{"compound": "Ag diffusion in bulk Rh", "method": "r2SCAN", "remark": "this method missed its lab check", "Ag–V pair migration energy (Rh sites) [eV]": 1.83}